Simulation summary

When an H atom (of a hydroxyl; nearest O at 0.970 and 2.46 Å; its O has Ga at 1.91 Å (which has 4 O), In at 2.28 Å (5 O), In at 2.61 Å (6 O)) at interstitial H (charge -1; as a hydroxyl; nearest metals Ga at 2.4 Å, In at 2.7 Å, In at 2.7 Å, In at 2.9 Å and In at 3.1 Å) in amorphous indium gallium zinc oxide with an atomic ratio of In:Ga:Zn = 4:1:1 is calculated with DFT (r2SCAN) (remark: such values missed their lab check, which had only other elements; a learned potential made the glass; metals trap two of the electrons, and in HSE06 such forms are almost never as stable as charge +1; includes a lasting rearrangement of the glass), the ²H QCC (C_Q) is 0.293 MHz and the asymmetry parameter of the nuclear quadrupole interaction is 0.05.
We ran DFT (r2SCAN) on an H atom (of a hydroxyl; nearest O at 0.981 and 1.75 Å; its O has Ga at 2.00 Å (which has 5 O), In at 2.17 Å (6 O), In at 2.43 Å (5 O)) at an O vacancy holding two H (charge +2; as one H on metal and a hydroxyl; the missing O was bonded to 3 Ga; nearest metals Ga at 1.9 Å, Ga at 2.2 Å, Ga at 2.3 Å, In at 3.5 Å and Ga at 3.7 Å) in a-In-Ga-O (cation ratio In:Ga = 1:5) (remark: such values missed their lab check, which had only other elements; a learned potential made the glass) and found that its ²H QCC (C_Q) is 0.237 MHz and its asymmetry parameter of the nuclear quadrupole interaction is 0.13.
When an H atom (of a hydroxyl; nearest O at 0.987 and 1.62 Å; its O has Ga at 1.88 Å (which has 3 O), Ga at 1.96 Å (5 O)) at interstitial H (charge -1; as a hydroxyl; nearest metals Zn at 2.4 Å, Ga at 2.5 Å, Ga at 2.5 Å, Ga at 2.6 Å and Zn at 3.3 Å) in amorphous indium gallium zinc oxide with an atomic ratio of In:Ga:Zn = 2:1:3 is calculated with LAK on r2SCAN geometries (remark: such values missed their lab check, which had only other elements; a learned potential made the glass; metals trap two of the electrons, and in HSE06 such forms are almost never as stable as charge +1; includes a lasting rearrangement of the glass), the ²H QCC (C_Q) is 0.213 MHz and the asymmetry parameter of the nuclear quadrupole interaction is 0.10.
We ran HSE06 on r2SCAN geometries on an H atom (of a hydroxyl; nearest O at 0.980 and 1.82 Å; its O has Zn at 1.93 Å (which has 4 O), Zn at 1.94 Å (4 O)) at interstitial H (charge -1; as a hydroxyl; nearest metals Zn at 2.5 Å, Zn at 2.6 Å, Zn at 2.7 Å, In at 2.9 Å and Zn at 3.2 Å) in a-In-Zn-O (cation ratio In:Zn = 1:1) (remark: such values missed their lab check, which had only other elements; a learned potential made the glass; it may ionize in a larger cell; metals trap two of the electrons, and in HSE06 such forms are almost never as stable as charge +1) and found that its ²H QCC (C_Q) is 0.245 MHz and its asymmetry parameter of the nuclear quadrupole interaction is 0.08.
When an H atom (neighbours Ga at 1.58 Å (which has 3 O), Ga at 1.76 Å (4 O); nearest O at 2.29 and 2.45 Å) at an O vacancy with one H 4.0 Å away (charge +1; as H on metal; the missing O was bonded to 3 Ga; the metals nearest to the vacant site are Ga at 1.7 Å, Ga at 2.1 Å, Ga at 2.4 Å, Ga at 3.0 Å and Ga at 3.4 Å) in a-Ga-Zn-O (cation ratio Ga:Zn = 5:1) is calculated with HSE06 on r2SCAN geometries (remark: such values missed their lab check, which had only other elements; a learned potential made the glass; includes a lasting rearrangement of the glass), the ²H QCC (C_Q) is 0.108 MHz and the asymmetry parameter of the nuclear quadrupole interaction is 0.14.
When an H atom (of a hydroxyl; nearest O at 0.964 and 1.92 Å; its O has Ga at 2.09 Å (which has 5 O), In at 2.13 Å (6 O), In at 2.48 Å (5 O)) at interstitial H (charge -1; as a hydroxyl; nearest metals Ga at 2.3 Å, Ga at 2.4 Å, In at 2.5 Å, Ga at 2.6 Å and In at 2.9 Å) in amorphous indium gallium zinc oxide with an atomic ratio of In:Ga:Zn = 1:2:1 is calculated with HSE06 on r2SCAN geometries (remark: such values missed their lab check, which had only other elements; a learned potential made the glass; metals trap two of the electrons, and in HSE06 such forms are almost never as stable as charge +1; includes a lasting rearrangement of the glass), the ²H QCC (C_Q) is 0.299 MHz and the asymmetry parameter of the nuclear quadrupole interaction is 0.04.
When an H atom (of a hydroxyl; nearest O at 0.983 and 1.82 Å; its O has Ga at 1.93 Å (which has 5 O), In at 2.21 Å (6 O), Ga at 2.34 Å (5 O)) at interstitial H (charge +1; as a hydroxyl; nearest metals Ga at 2.4 Å, In at 2.6 Å, Ga at 2.8 Å, Ga at 2.9 Å and In at 3.0 Å) in a-In-Ga-O (cation ratio In:Ga = 2:1) is calculated with LAK on r2SCAN geometries (remark: such values missed their lab check, which had only other elements; a learned potential made the glass), the ²H QCC (C_Q) is 0.236 MHz and the asymmetry parameter of the nuclear quadrupole interaction is 0.09.
When an H atom (neighbours Zn at 1.71 Å (which has 3 O), Zn at 1.79 Å (4 O), In at 2.32 Å (5 O); nearest O at 2.61 and 2.64 Å) at an O vacancy holding one H (charge +1; as H on metal; the missing O was bonded to 1 In, 1 Ga and 2 Zn; nearest metals Zn at 1.9 Å, Zn at 1.9 Å, In at 2.2 Å, Ga at 2.5 Å and Ga at 3.6 Å) in amorphous indium gallium zinc oxide with an atomic ratio of In:Ga:Zn = 1:4:1 is calculated with HSE06 on r2SCAN geometries (remark: such values missed their lab check, which had only other elements; a learned potential made the glass), the ²H QCC (C_Q) is -0.040 MHz and the asymmetry parameter of the nuclear quadrupole interaction is 0.38.
We ran HSE06 on r2SCAN geometries on an H atom (of a hydroxyl; nearest O at 0.984 and 1.80 Å; its O has Ga at 1.99 Å (which has 5 O), Ga at 2.04 Å (6 O)) at interstitial H (charge -1; as a hydroxyl; nearest metals Zn at 2.4 Å, Ga at 2.4 Å, Ga at 2.5 Å, Ga at 2.7 Å and In at 2.9 Å) in amorphous In-Ga-Zn oxide (In:Ga:Zn = 3:2:1) (remark: such values missed their lab check, which had only other elements; a learned potential made the glass; metals trap two of the electrons, and in HSE06 such forms are almost never as stable as charge +1; includes a lasting rearrangement of the glass) and found that its ²H QCC (C_Q) is 0.230 MHz and its asymmetry parameter of the nuclear quadrupole interaction is 0.00.
We ran HSE06 on r2SCAN geometries on an H atom (neighbours Ga at 1.62 Å (which has 4 O), Zn at 1.93 Å (4 O); nearest O at 2.43 and 2.44 Å) at an O vacancy holding two H (charge 0; as two H on metals; the missing O was bonded to 2 Ga and 2 Zn; nearest metals Ga at 2.2 Å, Ga at 2.4 Å, Zn at 2.5 Å, Zn at 2.6 Å and Ga at 3.6 Å) in a-Ga-Zn-O (cation ratio Ga:Zn = 2:1) (remark: such values missed their lab check, which had only other elements; a learned potential made the glass) and found that its ²H QCC (C_Q) is 0.069 MHz and its asymmetry parameter of the nuclear quadrupole interaction is 0.22.
When an H atom (of a hydroxyl; nearest O at 0.971 and 2.37 Å; its O has Ga at 1.96 Å (which has 5 O), In at 2.23 Å (6 O)) at interstitial H (charge +1; as a hydroxyl; nearest metals Ga at 2.5 Å, Ga at 2.7 Å, Ga at 2.7 Å, In at 2.7 Å and Ga at 3.3 Å) in a-In-Ga-O (cation ratio In:Ga = 1:2) is calculated with LAK on r2SCAN geometries (remark: such values missed their lab check, which had only other elements; a learned potential made the glass), the ²H QCC (C_Q) is 0.281 MHz and the asymmetry parameter of the nuclear quadrupole interaction is 0.06.
When an H atom (neighbours Ga at 1.67 Å (which has 4 O), Zn at 1.76 Å (3 O); nearest O at 2.61 and 2.62 Å) at an O vacancy holding two H (charge 0; as two H on metals; the missing O was bonded to 2 Ga and 1 Zn; nearest metals Ga at 1.8 Å, Zn at 2.0 Å, Zn at 3.0 Å, Zn at 3.1 Å and Ga at 3.2 Å) in a-Ga-Zn-O (cation ratio Ga:Zn = 1:1) is calculated with DFT (r2SCAN) (remark: such values missed their lab check, which had only other elements; a learned potential made the glass; includes a lasting rearrangement of the glass), the ²H QCC (C_Q) is 0.078 MHz and the asymmetry parameter of the nuclear quadrupole interaction is 0.14.
When an H atom (neighbours Ga at 1.54 Å (which has 3 O); nearest O at 2.45 and 2.63 Å) at an O vacancy holding one H (charge -1; as H on metal; the missing O was bonded to 3 Ga; nearest metals Ga at 1.7 Å, Ga at 1.9 Å, Ga at 2.1 Å, Ga at 3.1 Å and Ga at 3.3 Å) in amorphous form of Ga₂O₃ is calculated with HSE06 on r2SCAN geometries (remark: such values missed their lab check, which had only other elements; a learned potential made the glass; metals trap two of the electrons; includes a lasting rearrangement of the glass), the ²H QCC (C_Q) is 0.082 MHz and the asymmetry parameter of the nuclear quadrupole interaction is 0.10.
When an H atom (of a hydroxyl; nearest O at 0.978 and 1.75 Å; its O has Zn at 1.99 Å (which has 4 O), In at 2.22 Å (4 O), Zn at 2.42 Å (5 O)) at interstitial H (charge -1; as a hydroxyl; nearest metals Zn at 2.5 Å, In at 2.5 Å, Zn at 2.6 Å, In at 2.7 Å and Zn at 2.7 Å) in amorphous In-Zn oxide (In:Zn = 1:3) is calculated with LAK on r2SCAN geometries (remark: such values missed their lab check, which had only other elements; a learned potential made the glass; it may ionize in a larger cell; metals trap two of the electrons, and in HSE06 such forms are almost never as stable as charge +1), the ²H QCC (C_Q) is 0.246 MHz and the asymmetry parameter of the nuclear quadrupole interaction is 0.03.
When an H atom (neighbours Zn at 1.80 Å (which has 3 O), In at 1.91 Å (4 O); nearest O at 3.01 and 3.05 Å) at an O vacancy holding one H (charge +1; as H on metal; the missing O was bonded to 1 In and 3 Zn; nearest metals In at 2.0 Å, Zn at 2.1 Å, Zn at 2.3 Å, Zn at 3.1 Å and Zn at 3.2 Å) in a-In-Zn-O (cation ratio In:Zn = 1:5) is calculated with HSE06 on r2SCAN geometries (remark: such values missed their lab check, which had only other elements; a learned potential made the glass), the ²H QCC (C_Q) is 0.035 MHz and the asymmetry parameter of the nuclear quadrupole interaction is 0.88.
We ran LAK on r2SCAN geometries on an H atom (neighbours In at 1.83 Å (which has 5 O), In at 2.08 Å (5 O); nearest O at 2.53 and 2.79 Å) at an O vacancy holding two H (charge 0; as two H on metals; the missing O was bonded to 2 Ga and 1 Zn; nearest metals Ga at 1.6 Å, Ga at 2.1 Å, Zn at 2.1 Å, Ga at 3.2 Å and In at 3.5 Å) in amorphous indium gallium zinc oxide with an atomic ratio of In:Ga:Zn = 10:1:1 (remark: such values missed their lab check, which had only other elements; a learned potential made the glass; includes a lasting rearrangement of the glass) and found that its ²H QCC (C_Q) is 0.064 MHz and its asymmetry parameter of the nuclear quadrupole interaction is 0.09.
When an H atom (of a hydroxyl; nearest O at 1.011 and 1.61 Å; its O has Zn at 2.03 Å (which has 4 O), In at 2.15 Å (6 O), In at 2.29 Å (6 O)) at interstitial H (charge +1; as a hydroxyl; nearest metals In at 2.6 Å, Zn at 2.7 Å, In at 2.7 Å, Ga at 2.7 Å and In at 3.0 Å) in amorphous indium gallium zinc oxide with an atomic ratio of In:Ga:Zn = 2:1:2 is calculated with LAK on r2SCAN geometries (remark: such values missed their lab check, which had only other elements; a learned potential made the glass), the ²H QCC (C_Q) is 0.169 MHz and the asymmetry parameter of the nuclear quadrupole interaction is 0.04.
When an H atom (neighbours Zn at 1.62 Å (which has 3 O), Zn at 1.69 Å (4 O); nearest O at 2.72 and 2.80 Å) at an O vacancy holding one H (charge -1; as H on metal; the missing O was bonded to 1 Ga and 2 Zn; nearest metals Ga at 1.6 Å, Zn at 1.7 Å, Zn at 2.3 Å, Zn at 3.1 Å and Zn at 3.2 Å) in amorphous indium gallium zinc oxide with an atomic ratio of In:Ga:Zn = 1:1:4 is calculated with HSE06 on r2SCAN geometries (remark: such values missed their lab check, which had only other elements; a learned potential made the glass; metals trap two of the electrons, and in HSE06 such forms are almost never as stable as charge +1), the ²H QCC (C_Q) is 0.081 MHz and the asymmetry parameter of the nuclear quadrupole interaction is 0.28.
When an H atom (of a hydroxyl; nearest O at 0.974 and 2.01 Å; its O has Ga at 1.91 Å (which has 5 O), In at 2.37 Å (6 O)) at interstitial H (charge +1; as a hydroxyl; nearest metals Ga at 2.3 Å, Ga at 2.6 Å, In at 2.6 Å, In at 3.0 Å and Ga at 3.0 Å) in amorphous indium gallium zinc oxide with an atomic ratio of In:Ga:Zn = 2:3:1 is calculated with HSE06 on r2SCAN geometries (remark: such values missed their lab check, which had only other elements; a learned potential made the glass), the ²H QCC (C_Q) is 0.269 MHz and the asymmetry parameter of the nuclear quadrupole interaction is 0.09.
When an H atom (neighbours Zn at 1.68 Å (which has 3 O), Zn at 1.72 Å (4 O); nearest O at 2.40 and 2.58 Å) at interstitial H (charge -1; as H on metal; nearest metals Zn at 1.7 Å, Zn at 1.7 Å, Ga at 2.6 Å, Ga at 3.0 Å and Zn at 3.6 Å) in amorphous In-Ga-Zn oxide (In:Ga:Zn = 1:3:2) is calculated with LAK on r2SCAN geometries (remark: such values missed their lab check, which had only other elements; a learned potential made the glass; usually not the lowest form at this charge), the ²H QCC (C_Q) is 0.061 MHz and the asymmetry parameter of the nuclear quadrupole interaction is 0.18.
When an H atom (of a hydroxyl; nearest O at 1.027 and 1.45 Å; its O has Zn at 1.91 Å (which has 4 O), Zn at 2.03 Å (4 O), Zn at 2.19 Å (5 O)) at interstitial H (charge -1; as a hydroxyl; nearest metals Zn at 2.2 Å, Zn at 2.4 Å, Zn at 2.5 Å, Zn at 2.6 Å and Zn at 2.7 Å) in a-Ga-Zn-O (cation ratio Ga:Zn = 1:2) is calculated with DFT (r2SCAN) (remark: such values missed their lab check, which had only other elements; a learned potential made the glass; metals trap two of the electrons, and in HSE06 such forms are almost never as stable as charge +1; includes a lasting rearrangement of the glass), the ²H QCC (C_Q) is 0.134 MHz and the asymmetry parameter of the nuclear quadrupole interaction is 0.17.
When an H atom (of a hydroxyl; nearest O at 0.963 and 3.34 Å; its O has Zn at 2.00 Å (which has 3 O), In at 2.14 Å (5 O)) at interstitial H (charge -1; as a hydroxyl; nearest metals Zn at 2.6 Å, In at 2.7 Å, Ga at 3.4 Å, Ga at 3.5 Å and Zn at 3.6 Å) in amorphous InGaZnO4 of low density (5.24 g/cm³) is calculated with HSE06 on r2SCAN geometries (remark: such values missed their lab check, which had only other elements; a learned potential made the glass; metals trap two of the electrons, and in HSE06 such forms are almost never as stable as charge +1; includes a lasting rearrangement of the glass), the ²H QCC (C_Q) is 0.314 MHz and the asymmetry parameter of the nuclear quadrupole interaction is 0.04.
When an H atom (neighbours In at 1.75 Å (which has 4 O), In at 2.21 Å (4 O); nearest O at 2.79 and 2.85 Å) at an O vacancy holding one H (charge -1; as H on metal; the missing O was bonded to 4 In; nearest metals In at 1.9 Å, In at 2.0 Å, In at 2.3 Å, In at 2.9 Å and Zn at 3.7 Å) in a-In-Zn-O (cation ratio In:Zn = 5:1) is calculated with HSE06 on r2SCAN geometries (remark: such values missed their lab check, which had only other elements; a learned potential made the glass; it may ionize in a larger cell; metals trap two of the electrons, and in HSE06 such forms are almost never as stable as charge +1), the ²H QCC (C_Q) is 0.053 MHz and the asymmetry parameter of the nuclear quadrupole interaction is 0.31.
When an H atom (of a hydroxyl; nearest O at 0.981 and 2.02 Å; its O has Zn at 2.02 Å (which has 5 O), In at 2.19 Å (6 O), In at 2.56 Å (5 O); H at 2.29 Å) at two interstitial H from a split H2 (charge 0; as one H on metal and a hydroxyl; the metals nearest to either H are In at 1.7 Å, Zn at 2.5 Å, Ga at 2.6 Å, In at 2.6 Å and Ga at 3.0 Å) in amorphous In-Ga-Zn oxide (In:Ga:Zn = 2:1:1) is calculated with LAK on r2SCAN geometries (remark: such values missed their lab check, which had only other elements; a learned potential made the glass; the structure isn't a minimum in HSE06), the ²H QCC (C_Q) is 0.249 MHz and the asymmetry parameter of the nuclear quadrupole interaction is 0.06.
We ran LAK on r2SCAN geometries on an H atom (of a hydroxyl; nearest O at 0.993 and 2.55 Å; its O has Zn at 1.96 Å (which has 4 O), Zn at 2.00 Å (5 O), In at 2.20 Å (6 O); H at 1.54 Å) at two interstitial H from a split H2 (charge 0; as one H on metal and a hydroxyl; the metals nearest to either H are Zn at 1.6 Å, Zn at 2.4 Å, Zn at 2.4 Å, Zn at 2.5 Å and In at 2.6 Å) in a-In-Zn-O (cation ratio In:Zn = 1:2) (remark: such values missed their lab check, which had only other elements; a learned potential made the glass) and found that its ²H QCC (C_Q) is 0.207 MHz and its asymmetry parameter of the nuclear quadrupole interaction is 0.07.
When an H atom (of a hydroxyl; nearest O at 1.028 and 1.59 Å; its O has In at 2.15 Å (which has 3 O), In at 2.20 Å (6 O)) at interstitial H (charge -1; as a hydroxyl; nearest metals In at 2.6 Å, In at 2.6 Å, In at 2.9 Å, In at 3.2 Å and In at 3.5 Å) in amorphous In-Ga oxide (In:Ga = 3:1) is calculated with LAK on r2SCAN geometries (remark: such values missed their lab check, which had only other elements; a learned potential made the glass; metals trap two of the electrons, and in HSE06 such forms are almost never as stable as charge +1), the ²H QCC (C_Q) is 0.140 MHz and the asymmetry parameter of the nuclear quadrupole interaction is 0.20.
When an H atom (of a hydroxyl; nearest O at 1.023 and 1.45 Å; its O has Ga at 1.88 Å (which has 4 O), Zn at 2.15 Å (5 O), In at 2.32 Å (6 O)) at interstitial H (charge +1; as a hydroxyl; nearest metals In at 2.5 Å, Ga at 2.6 Å, Zn at 2.6 Å, In at 2.6 Å and In at 2.7 Å) in amorphous indium gallium zinc oxide with an atomic ratio of In:Ga:Zn = 3:1:1 is calculated with HSE06 on r2SCAN geometries (remark: such values missed their lab check, which had only other elements; a learned potential made the glass), the ²H QCC (C_Q) is 0.141 MHz and the asymmetry parameter of the nuclear quadrupole interaction is 0.05.
When an H atom (of a hydroxyl; nearest O at 0.978 and 2.09 Å; its O has In at 2.19 Å (which has 5 O), In at 2.28 Å (6 O), In at 2.32 Å (5 O)) at interstitial H (charge -1; as a hydroxyl; nearest metals In at 2.4 Å, In at 2.7 Å, In at 2.7 Å, In at 3.3 Å and In at 3.4 Å) in a-In-Zn-O (cation ratio In:Zn = 2:1) is calculated with HSE06 on r2SCAN geometries (remark: such values missed their lab check, which had only other elements; a learned potential made the glass; it may ionize in a larger cell; metals trap two of the electrons, and in HSE06 such forms are almost never as stable as charge +1), the ²H QCC (C_Q) is 0.265 MHz and the asymmetry parameter of the nuclear quadrupole interaction is 0.04.
We ran DFT (r2SCAN) on an H atom (neighbours In at 1.81 Å (which has 5 O), In at 2.02 Å (5 O); nearest O at 2.37 and 2.48 Å) at interstitial H (charge -1; as H on metal; nearest metals In at 1.8 Å, In at 2.0 Å, In at 2.9 Å, In at 3.1 Å and In at 3.1 Å) in amorphous form of In₂O₃ (remark: such values missed their lab check, which had only other elements; a learned potential made the glass; usually not the lowest form at this charge; includes a lasting rearrangement of the glass) and found that its ²H QCC (C_Q) is 0.041 MHz and its asymmetry parameter of the nuclear quadrupole interaction is 0.55.
We ran HSE06 on r2SCAN geometries on an H atom (neighbours Ga at 1.63 Å (which has 3 O), Zn at 1.92 Å (3 O); nearest O at 2.82 and 2.86 Å) at an O vacancy holding one H (charge +1; as H on metal; the missing O was bonded to 2 Ga and 1 Zn; nearest metals Ga at 1.8 Å, Zn at 2.2 Å, Ga at 2.9 Å, Zn at 3.1 Å and Zn at 3.2 Å) in amorphous In-Ga-Zn oxide (In:Ga:Zn = 1:1:2) (remark: such values missed their lab check, which had only other elements; a learned potential made the glass; includes a lasting rearrangement of the glass) and found that its ²H QCC (C_Q) is 0.074 MHz and its asymmetry parameter of the nuclear quadrupole interaction is 0.12.